Calculated properties

WMoAs2Br2 (space group P3m1)
functional: evGW0@PBEsol
calculated band gap: 0.88 eV

Ca2IrAlO6 (space group C2/m)
functional: PBEsol
total magnetic moment per atom: 0.08 μB per atom

AuAs3O8 (space group #12)
functional: PBEsol
remark: doubtful
orientationally averaged effective hole mass (harmonic average): 3.402 m_e

TiAu8 (space group #139)
functional: HSE06
remark: doubtful: it includes the strain energy of another functional's geometry
formation energy per atom: -0.07 eV/atom

NdSb2O4Cl (space group #123)
functional: MACE-MPA-0 (machine-learned potential)
K_0: 77 GPa

Sc2InSe (space group #166), +3% uniaxial deformation along [11-20]
functional: PBEsol
mean atomic volume: 21.9 Å^3/atom

SnTe2 (space group #194)
functional: LDA
calculated band gap: 0.00 eV

ordered MgTe0.2Se0.8 (space group #71)
functional: r2SCAN
K_0: 63 GPa

Mg3OSe2 (space group #71)
functional: TPSS
absorption edge at α = 10 μm⁻¹: 3.675 eV
spectral reflectance at 589 nm: 20.01 %
index of refraction n for 589 nm light: 2.618
589 nm extinction coefficient: 0.041
index of refraction n for 193 nm light: 2.631
193 nm extinction coefficient: 2.200

ordered GaSe0.5S0.5 (space group #8)
functional: rev-vdW-DF2
K_0: 25 GPa

SrAu5 (space group P6/mmm)
functional: SCAN+rVV10
formation energy per atom: -0.53 eV/atom

Fe2CoPt3 (space group #65), P = 20 GPa
functional: PBEsol
calculated band gap: 0.00 eV